First-principles data

| compound | symmetry | system | functional | remark | ZPE-uncorrected E_bind(O_i–vacancy) with attraction taken as positive [eV] | interstitial O–vacancy binding energy including zero-point energy (positive = attractive) [eV] |
|---|---|---|---|---|---|---|
| W | Pm-3n | O trapped at a vacancy, the lowest of the inequivalent W sites, O next to 4 W | r2SCAN | not checked against measurements | 1.74 | 1.77 |